Simulation summary

| Crystal | Case | Functional | Remark | Result |
|---|---|---|---|---|
| bare W(110) | C atom (in C8H13Pt; bonded to 3 H and Pt) of reacted Pt(MeCp)Me3 (split into C8H13Pt (on W) and CH3 (on W)), coverage 0.88 per nm² | RPBE ΔSCF on r2SCAN+rVV10 geometries | its lab check passed, but had no case like this; other products may be lower | C 1s core-level binding energy relative to EF (calibrated against one experimental peak) 283.32 eV |
| bare Si(100) p(2×2) surface with tilted dimers | C atom (bonded to H and 2 C, and to Si of the surface; one of 2 alike) of intact adsorbed pyrrole, coverage 0.85 per nm² | HSE06 ΔSCF on r2SCAN+rVV10 geometries | - | C 1s binding energy (referenced to the vacuum level of the adsorbate-free surface, calibrated to one measured line) 289.13 eV |
| gaseous Sn(acac) | name: (acetylacetonato)tin | B2GP-PLYP-D3(BJ)//ωB97X-D3(BJ) | not checked against measurements; a ground state's spin is unsure | adiabatic electron affinity 0.37 eV; vertical detachment energy (VDE) of the anion 0.72 eV |
| the fifth intermediate in the aqueous cleavage of the Si-N bond of Si(NH2)3-NH2 (a cluster model of silicon nitride) by H3PO4 with H3O⁺ | 3 further explicit waters, etchant at 1 mol/L, its parts already together, associative path; at this point: adduct | B3LYP-D4/C-PCM | - | Si-N bond distance (bond to the leaving group) 1.811 Å |